Calculations on isolated zirconium adatom on an unsupported 2H-MoSe2 monolayer with DFT-HSE06 (remark: the same atoms are lower as another defect; such sites, shapes and spins missed their lab check) yield a height of the Zr atom above the sheet's outer atomic plane (charge +1) of 1.71 Å, a Bader charge of the Zr atom (charge +1) of 1.21 e, a net spin moment (charge 0) of 4 μB, a distance from the Zr atom to its nearest neighbour, Se (charge 0) of 2.56 Å, a height of the Zr atom above the sheet's outer atomic plane (charge 0) of 1.66 Å and a Bader charge of the Zr atom (charge 0) of 1.13 e.